compound; space group; system; method; vacuum work function [eV]
Ni2AuSn4; R-3m; (01-12) surface, ending in Sn over NiSn; DFT-r2SCAN; 4.53
SnMo6Se8; R-3; (10-11) face, Se-terminated, with MoSe beneath; DFT-r2SCAN; 5.29
Dy2Ni3B6; Cmmm; (010) face, terminated by 2 B, with Ni3B2 beneath; DFT-r2SCAN; 5.28
Li2Nd2Ge3; Cmcm; (010) face, Nd-terminated, with 2 Ge beneath; DFT-r2SCAN; 2.35